Calculated properties

HSE06 hybrid DFT run on silicon dangling bond with back bonds to two oxygen atoms and one silicon atom near the interface of SiO2 with Si0.75Ge0.25(110) strained to match the silicon lattice, 1.4 Å into the amorphous SiO2 from interface 1, total charge 0, reaction: Si-H + NH3 → Si-NH2 + H2 (remark: one path at one site in one model; an end point may not be fully relaxed; more than one step, with one saddle converged; not checked against measurements) finished: transition state (TS) energy with the non-interacting neutral passivated defect and NH3 gas molecule as the reference = 1.27 eV